Simulation summary

We ran r²SCAN+rVV10 on sodium lithium dysprosium chloride (Na$_{2}$LiDyCl$_{6}$) (space group R3, No. 146) and found that its formation energy per atom is -2.4 eV/atom. We ran r2SCAN on LiBH$_{4}$ (space group Cc, No. 9) and found that its mass density is 0.73 g/cm³ and its cohesive energy of the solid is 3.21 eV/atom. When LiBH4 (Pnma) is measured, the density is 0.66 g/cm³ (298 K).